Simulation summary

We ran rev-vdW-DF2 on one adsorbed cobalt atom on a dimerized Si(100)-(2×1) surface whose dimer atoms each carry a single hydrogen atom (remark: the same calculation in r2SCAN+rVV10 missed its lab check on metal adatoms; it lies within the top layers, so is no ordinary adatom) and found that its adsorption energy from the free atom (negative if bound) is -3.906 eV.
We ran r2SCAN+rVV10//rev-vdW-DF2 on the reaction SiHCl3* → SiCl3* + H* on Co/Si-terminated CoSi(100) (remark: the same calculation in rev-vdW-DF2 missed its lab check; a pose with a barely broken bond is lower; it probably has a faster way to split; an earlier saddle may be higher; the slab's lower magnetic state isn't used; further bonds break past the saddle; the top lies below the separated reactants or products) and found that its activation barrier from the adsorbed reactant is -0.05 eV.
When an O atom (neighbours Ga at 1.89 Å (which has 4 O), Zn at 2.04 Å (4 O), In at 2.19 Å (5 O), In at 2.36 Å (6 O)) in glassy InGaZnO₄ (defect-free quenched configuration #1) is calculated with HSE06 ΔSCF on r2SCAN geometries (remark: not checked against measurements; a learned potential made the glass), the core-level O 1s binding-energy shift (relative to its element's mean in the defect-free film) is 0.32 eV.
We ran r2SCAN+rVV10 on a Cl atom (in Cl4Si2; bonded to Si; one of 4 alike) of the adsorbed product of the step O-H* + O-Si(SiCl3)Cl2* → (O)2Si(SiCl3)Cl* + HCl (earlier: Si2Cl6 binds at O-H and loses Cl as HCl; SiCl3 = trichlorosilyl) on amorphous SiO₂ surface with OH at an areal density of 4.1 nm⁻² (coverage 0.69 × 10¹⁴ cm⁻²) (remark: one small patch, and a learned potential made the glass; the surface is metastable, as it has a lower form; the product may have lower forms) and found that its bond length Cl-Si is 2.04 Å and its height above the adsorbate-free surface's top heavy atom is 2.2 Å.
We ran ωB97M-V//PBE0-D3(BJ) on the gas-phase reaction Ta(NMe2)2 → Ta(NMe2) + NMe2 (remark: not checked against measurements) and found that its bond dissociation enthalpy at 298 K is 388.5 kJ/mol, its Gibbs energy of reaction at 298 K and 1 bar is 333 kJ/mol, its Gibbs energy of reaction at 500 K and 1 bar is 295 kJ/mol and its Gibbs energy of reaction at 700 K and 1 bar is 256 kJ/mol.
When a Hf atom (in Cl3Hf; bonded to 3 Cl, and to 3 N of the surface) of the adsorbed product of the step N-H* + HfCl4 → N-HfCl3* + HCl on θ-TaN(0001), with a full layer of NH in the places of the next N (coverage 1.12 per nm²) is calculated with r2SCAN ΔSCF on r2SCAN+rVV10 geometries (remark: not checked against measurements; an idealized termination; the slab is probably too thin, so it may be 0.4 eV off; the product may have lower forms; less sure for a transition metal in a compound), the core-level Hf 4f7/2 binding-energy shift (relative to Hf bonded to 4 Cl in gaseous HfCl4, after adding the adsorbate-free surface's work function) is -5.68 eV, the initial-state part of the Hf 4f7/2 shift (relative to Hf bonded to 4 Cl in gaseous HfCl4, after adding the adsorbate-free surface's work function) is -3.27 eV and the final-state (screening) part of the Hf 4f7/2 shift (relative to Hf bonded to 4 Cl in gaseous HfCl4, after adding the adsorbate-free surface's work function) is -2.41 eV.
When the aqueous conversion of [Ce(NO3)(OH)(H2O)6]⁺ (distorted tricapped trigonal prismatic, doublet, ligand bound by 2 O) to [Ce(NO3)(OH)(H2O)4]⁺ (pentagonal bipyramidal, doublet, ligand bound by 2 O) (balanced by liquid water; ligand, in any protonation state: nitrate) is calculated with r2SCAN-D4/SMD//B3LYP-D4 with no outer waters (remark: not checked against measurements; Ce's f orbital was held fixed, which can move it by several kJ/mol), the standard Gibbs energy change at 25 °C is 14.3 kJ/mol.
We ran r2SCAN on a-In-Ga-Zn-O (In:Ga:Zn = 10:1:1) containing an O_i defect (site hosting a peroxo group at defect charge 0, one O having In and Ga neighbors at 2.12 and 2.15 Å respectively, its partner two In at 2.17 and 2.18 Å) (remark: a learned potential made the glass; not checked against measurements, and a related check on crystals missed; a single hole may be bound too weakly; one site in one model; a lower form of another sort isn't counted) and found that its transition level below conduction band (0/-1) is 0.34 eV, its transition level below conduction band (-1/-2) is 0.74 eV, its transition level above valence band (0/-1) is 0.65 eV and its transition level above valence band (-1/-2) is 0.25 eV.
We ran PBEsol on an anatase TiO₂ supercell of 8 formula units with 1 Ti replaced by Gd and 1 H added interstitially (stress-free P1 structure, lowest-energy arrangement identified, parent anatase axes, a ≤ b) (remark: not checked against measurements; includes local shifts around the defects) and found that its mean polar displacement of Ti along a is 0.020 Å, its mean polar displacement of Ti along b is 0.040 Å and its mean polar displacement of Ti along c is 0.044 Å.
We ran r2SCAN + Boltzmann transport on CaNi₂Si₂ in I4/mmm (remark: this method missed its lab check) and found that its phonon-limited resistivity at 673 K (along a) is 32.7 μΩ cm, its phonon-limited resistivity at 673 K (along c) is 29.8 μΩ cm and its phonon-limited resistivity at 673 K (averaged over directions) is 31.7 μΩ cm.
We ran harmonic transition-state theory on optB88-vdW//rev-vdW-DF2 on PO* → O* + P* on Ru(0001) (remark: the same calculation in rev-vdW-DF2 missed its lab check on barriers) and found that its log10 of the forward rate constant in s⁻¹ (200 °C) is 4.7, its log10 of the forward rate constant in s⁻¹ (300 °C) is 6.1, its log10 of the forward rate constant in s⁻¹ (400 °C) is 7.0 and its log10 of the backward rate constant in s⁻¹ (300 °C, per site at unit coverages) is -0.3.
We ran r2SCAN on the 4H polytype of SiC (P6₃mc) with antimony substituted for 6.25% of its silicon atoms (3.0×10²¹ dopants per cm³) (neutral dopant in a periodic supercell, quasi-cubic site with 4 C neighbors, undoped r2SCAN lattice parameters, 3m site symmetry, without SOC) (remark: not checked against measurements; another form is close in energy, and other methods may prefer it) and found that its band velocity relative to the undoped band's (corrected for the array's band folding, at the Fermi surface) is 0.98, its spectral weight kept by the unfolded band (at the Fermi surface) is 94 %, its share of the band on Sb (at the Fermi surface) is 20 % and its share of the band on the replaced atom before doping (at the Fermi surface) is 4.5 %.
When a pair of neutral Nb and Hg atoms in vacuum (lowest-lying state found, unrestricted orbitals) is calculated with scalar-relativistic Hartree-Fock (remark: unlike r2SCAN's), the net number of unpaired spins (0.4 Å apart) is 5, the net number of unpaired spins (0.7 Å apart) is 5 and the net number of unpaired spins (0.8 Å apart) is 5.
We ran PBEsol on nitrogen segregated at the Cu(111)∥Ru(0001) coincidence interface (A = 0.72 nm² per solute, coincidence lattice of 13:12 surface meshes, azimuthal rotation 16.1°, Ru strained by -2.7% and -2.7%) (remark: the same calculation in r2SCAN missed its lab check; an idealized interface, with no sites tried inside the Ru; the conductor would break within itself first) and found that its Rice-Wang change in the work of separation per solute atom (negative if embrittling) (solute on the Ru fracture surface) is -1.26 eV.
When the aqueous equilibrium [WO2(OH)2(H2O)2] + C4H6O6 ⇌ [WO(C4H4O6)(OH)2(H2O)] + 2 H2O (ligand, in any protonation state: L-tartrate) is calculated with ωB97M-V/SMD//B3LYP-D4 with 12 explicit outer waters plus a DLPNO-CCSD(T) correction found without them (remark: not checked against measurements, and ωB97M-V/SMD's mean absolute error on binding constants is 1.8 log units), the log10 of the equilibrium constant at 25 °C is 0.9.
When the reaction CH3* → CH2* + H* on Ni/Si-terminated NiSi(111) is calculated with optB88-vdW//rev-vdW-DF2 (remark: not checked against measurements), the reaction energy (each species adsorbed separately) is 0.18 eV.